Simulation summary

[r2SCAN] CsCaCl3 (P6_3/mmc): density = 2.81 g/cm³, signed distance to the hull of all other phases (positive above) = 55 meV per atom, cohesive energy (E_coh) = 3.90 eV per atom; vs observed: CsCaCl3 (Pm-3m): density = 2.9 g/cm³